DFT results

Task: estimate the PET-OMat-S (machine-learned potential) result for orthorhombic Gd2Ni2Si5Ge in #38.
Answer: minimum optical phonon frequency ω_min at the Γ point (imaginary modes negative) 75.27 cm-1

Q: What does PET-OMat-S (machine-learned potential) give for ZrTiSi in P-62m?
A: The minimum optical phonon frequency ω_min at the Γ point (imaginary modes negative) is 149.6 cm-1.

Q: What does MEAM (force field) give for cubic titanium carbide (-0.75% uniaxial strain along [001])?
A: The minimum optical phonon frequency ω_min at the Γ point (imaginary modes negative) is 685.5 cm-1.

Q: What does DFT (PBEsol) give for tetragonal NaBa4AuC2O10 in #121 (at 12 GPa)?
A: The minimum optical phonon frequency ω_min at the Γ point (imaginary modes negative) is 33.20 cm-1, the one-third of the trace of the high-frequency dielectric tensor is 3.919, the long-wavelength refractive index n_∞ averaged over polarisation directions is 1.980 and the birefringence n_∥ − n_⊥ relative to the optic axis is -0.018.